First-principles data

cubic LiO3W (No. 221) by r2SCAN+D3(BJ) => volume per atom 11 A^3/atom
In2GaAlO6 (R3), -1.5% uniaxial strain along [1-100] by DFT-PBEsol => volume per atom 11 A^3/atom
trigonal S3Se5Sn2W2 (No. 156) by PBE+D3(BJ) => volume per atom 21 A^3/atom
MoCoAl4 (R-3m) by PET-OMat-S (machine-learned potential) (remark: doubtful: it relaxed to a cell whose proportions differ from the given one's by over 8%) => volume per atom 16 A^3/atom